Calculated properties

Formula  Symmetry  Functional  Reflectance at a wavelength of 450 nm [%]  Reflectance at a wavelength of 550 nm [%]  Reflectance at a wavelength of 633 nm [%]  Reflectance at a wavelength of 650 nm [%]
La3AcRu  C2/m  r2SCAN meta-GGA  53  60  59  59
Sr3Pt2Cu4  C2/m  r2SCAN meta-GGA  47  41  42  42
ordered Ba<sub>0.5</sub>Ca<sub>0.5</sub>Zn<sub>5</sub>  Pmmm, no. 47  r2SCAN meta-GGA  68  67  63  64
Al1 Sc2 Sn2  Immm, no. 71  r2SCAN meta-GGA  48  50  54  55
Mg2Ni3IrSi4  P-4m2  r2SCAN meta-GGA  57  59  56  56
Au1 In2 Zr3  P4/mmm, no. 123  r2SCAN meta-GGA  44  45  48  49
Hg3 O2 Tl4  C2/m, no. 12  r2SCAN+rVV10  47  46  48  49
In2 Nb2 S6 Ta1  R32, no. 155  r2SCAN+rVV10  41  34  36  38
Sc2CuGa3  Fmmm  r2SCAN meta-GGA  43  46  49  50
Ca1 Cu9 La2  R-3m, no. 166  r2SCAN meta-GGA  57  63  68  69
Ta2CrB6  P6/mmm  r2SCAN meta-GGA  54  58  62  63
Ge1 Si2 V5  I4/mcm, no. 140  r2SCAN meta-GGA  49  52  54  54
Al2 Au1 Hf1  P4/mmm, no. 123  r2SCAN meta-GGA  48  50  51  52
Al1 Zn11 Zr1  C2/m, no. 12  r2SCAN meta-GGA  67  62  60  59
Ag1 Sc1 Sn2  P4/mmm, no. 123  r2SCAN meta-GGA  56  64  64  63
anti-CdI2-type Ag<sub>2</sub>F  -  r2SCAN meta-GGA  20  14  65  66
MgZrRhCu  F-43m  r2SCAN meta-GGA  50  40  38  40
Hf2MnRu  P4/mmm  r2SCAN meta-GGA  50  51  53  55
Cu1 Ga1 Rh1 Ti1  F-43m, no. 216  r2SCAN meta-GGA  46  50  56  57
P1 Pt1 Tm1  P-6m2, no. 187  r2SCAN meta-GGA  38  43  46  46
Ir1 S6 Ti2  C2/m, no. 12  r2SCAN+rVV10  35  34  35  34
Ag5 Ba1 Sn2  Immm, no. 71  r2SCAN meta-GGA  45  59  62  62
MoPd2Au  R3m  r2SCAN meta-GGA  56  57  58  60
Ba2B12H12  Fm-3  r2SCAN meta-GGA  5  8  5  4
As2 Ca1 Ni1 Rh1  I-4m2, no. 119  r2SCAN meta-GGA  46  46  47  47
C4 Si1 V6  Cmcm, no. 63  r2SCAN meta-GGA  47  50  53  54
Ag1 Ba2 Cu1 N1  P2<sub>1</sub>/m, no. 11  r2SCAN+rVV10  36  42  41  41
As1 Au4 Ge3 Sr2  P-4m2, no. 115  r2SCAN meta-GGA  44  47  55  55
Ca1 Pd4 Sn6  I-42m, no. 121  r2SCAN meta-GGA  57  57  59  59
Al1 Ir2 Ni1 Zn2 Zr3  Amm2, no. 38  r2SCAN meta-GGA  54  57  54  53
Ca1 Ga1 Sr2  P4/mmm, no. 123  r2SCAN meta-GGA  49  60  73  74
P1 Pt1 Sc2  Amm2, no. 38  r2SCAN meta-GGA  52  47  43  42